Computed values

1. KInAs in C2/m, on the lattice of RbInAs: r2SCAN meta-GGA compression modulus 18 GPa